r2SCAN run on amorphous InGaZnO4 (cooled at 3 K/ps), Ga atom (bonded to 4 O; 3.06 Å from the defect) at interstitial H (charge -1; as a hydroxyl; nearest metals Zn at 2.5 Å, Ga at 2.7 Å, Ga at 2.8 Å, Zn at 2.8 Å and In at 2.9 Å) (remark: not checked against measurements; a learned potential made the glass; metals trap two of the electrons, and in HSE06 such forms are almost never as stable as charge +1; without the cell's charged background, about 0.2 eV higher per unit of positive charge; with the core hole its sign may differ) finished: initial-state Ga 1s core-level binding energy shift relative to the Ga average in the defect-free film = -0.46 eV, Ga 1s binding energy shift in the initial-state approximation, relative to the same atom without the defect = -0.02 eV